First-principles data

TiAl (space group P4/mmm), H trapped at a vacancy of Ti, H next to 3 Ti and 2 Al
functional: r²SCAN
remark: run without spin, though r2SCAN would give the crystal moments
nearest H–Ti separation: 1.93 angstrom
nearest H–Al separation: 1.96 angstrom
H distance to the closest unrelaxed Al site (occupied sites only): 1.89 angstrom
shortest H–V_Ti distance: 2.0 angstrom